Calculated properties

Crystal & System & Method & Remark & ¹⁷⁷Hf isotropic hyperfine parameter a_iso [MHz] & ¹⁷⁷Hf anisotropic hyperfine parameter b (A∥ = a + 2b) [MHz] \\
\hline
m-hafnium oxide & Ba substitutional on Hf next to interstitial Cu, charge 0, spin 1/2, about C1 symmetry, nucleus: Hf with 7 O at 2.06 to 2.22 Å and 1 Cu at 2.55 Å, 2.55 Å from the atom with the most spin & DFT-HSE06 & hardly checked against measurements for such a metal; the isotropic part lacks core polarization & -5.58 & -0.30 \\